{"compound": "RuTi intermetallic", "space_group": "Pm-3m", "system": "solute Pd atoms, rich limits from the elemental reference phases or the onset of spontaneous vacancy formation, neglecting secondary compound phases", "method": "RPBE on r²SCAN geometries", "remark": "the same calculation in r2SCAN missed its lab check; may not be converged with the cell's size; this route is in doubt", "activation energy for Ti-vacancy-mediated diffusion at equilibrium under Ru-rich conditions, referenced to the most stable site [eV]": 4.60, "Ti-rich equilibrium activation enthalpy of diffusion via V_Ti, with its most stable site as the zero of energy [eV]": 8.84}
{"compound": "titanium boride (TiB2)", "space_group": "P6/mmm", "system": "solute Ta atoms, rich limits from the elemental reference phases or the onset of spontaneous vacancy formation, neglecting secondary compound phases", "method": "RPBE on r²SCAN geometries", "remark": "the same calculation in r2SCAN missed its lab check; may not be converged with the cell's size; this route is in doubt", "Ti-rich equilibrium activation enthalpy of diffusion via V_Ti, with its most stable site as the zero of energy [eV]": 11.99, "activation energy for Ti-vacancy-mediated diffusion at equilibrium under B-rich conditions, referenced to the most stable site [eV]": 8.88}